Task: estimate the DFT-PBEsol result for RuAl2 in I4/mmm.
Answer: atomic volume 13.7 Å3/atom

Q: What does DFT-r2SCAN give for In_Au^{×} in In3Ag8Au in P3m1 (48-atom cell) (remark: doubtful)?
A: The DOS near E_F (about ±0.4 eV) is 0.239 states/eV per atom.